Simulation summary

AM05 run on Pd2AgZn in P4/mmm finished: V/N = 14.6 Å3/atom
MACE-MPA-0 (machine-learned potential) run on MnAu2 in I4/mmm finished: V/N = 17.3 Å3/atom
MACE-MPA-0 (machine-learned potential) run on ordered Ba1.5Sr0.5SnS4 in C2 finished: V/N = 30.5 Å3/atom
r2SCAN+SOC run on PtPd2In3 in P4/mmm finished: V/N = 17.5 Å3/atom